Calculated properties

Task: estimate the r2SCAN result for ScIr4In4 (space group R-3m).
Answer: signed distance to the hull of all other phases (positive above) 31 meV/atom and N(EF) 0.34 per eV per atom

Q: What does r2SCAN give for ZrGeTe (space group P4/nmm, #129)?
A: The signed distance to the hull of all other phases (positive above) is -49 meV/atom and the N(EF) is 0.22 per eV per atom.

Task: estimate the r2SCAN result for barium carbonate (space group R3m, #160).
Answer: signed distance to the hull of all other phases (positive above) 21 meV/atom

Task: estimate the r2SCAN result for ZrBa3O5 (space group P4/mmm, #123).
Answer: signed distance to the hull of all other phases (positive above) 15 meV/atom